Simulation summary

AM05 gives the (010) surface of Ti2WCu4Al (P21/m) (5.0 Å film) a work function φ of 3.4 eV. GGA-PBEsol gives Tl substituting for Ga in CaRh2GaSi (P4/nmm) (1 in 6) (remark: doubtful: it relaxed to a cell whose proportions differ from the given one's by over 8%) a density of states within about 0.4 eV of the Fermi energy of 0.384 states/eV per atom. GGA-PBEsol gives Mn2ZnC (R-3m, #166) a volume of 11 A^3/atom. SOGGA predicts that WAl (P4/nmm) has an enthalpy of formation of -0.1 eV per atom.